DFT results

formula; space group; case; functional; shortest B–B distance [Å]; shortest B–Co distance [Å]; shortest Co–Co distance [Å]
Co; P6_3/mmc; random distribution of interstitial boron, 3.1 per 100 host sites, ferromagnetic initial configuration; DFT-PBEsol; 3.26; 1.86; 2.27